DFT results

1. bare Ru(0001), surface Ru atom (bonded to 9 Ru, and to Al and C of the adsorbate; 0.1 Å above the adsorbate-free surface's top heavy atom; one of 3 alike) beside intact adsorbed AlMe3, coverage 0.99 per nm²: RPBE ΔSCF on r2SCAN+rVV10 geometries (remark: its lab check passed, but had no case like this; at best metastable, as a reacted form is lower) core-level Ru 3d5/2 binding energy (from the Fermi level, calibrated to one measured line) 279.70 eV, core-level Ru 3d5/2 binding-energy shift (relative to the substrate's own line) -0.29 eV